DFT results

crystal; space group; case; method; remark; formation energy E_f [eV]
cubic NiAuSb; F-43m; neutral point defect V_Au, 24-atom supercell, elemental reference states; hybrid DFT (HSE06); doubtful: it includes the strain energy of another functional's geometry; 0.71